Calculated properties

Task: estimate the r²SCAN result for BaPbGe₂ (C2/m) (remark: doubtful: the cell and its end members may not have kept one structure).
Answer: ΔH_mix relative to BaPb₃ (R-3m) and BaGe₃ (R-3m) 55.19 meV atom⁻¹

Task: estimate the r²SCAN result for Ba3Pb7Ge2 (C2/m) (remark: doubtful: the cell and its end members may not have kept one structure).
Answer: ΔH_mix relative to BaPb₃ (R-3m) and BaGe₃ (R-3m) 21.31 meV atom⁻¹